Within PBEsol on rescaled r²SCAN geometries, B bound to the N vacancy in V2N (vanadium nitride) in P-31m (most stable of the inequivalent N sites, B next to 6 V, N vacancy formation counted, B source B2H6 → H2, removed N referenced to pure N) (remark: not checked against measurements) is found to have an energy of solution ΔE_sol (ZPE not included) of 2.56 eV and a dissolution energy with r2SCAN zero-point correction of 2.26 eV.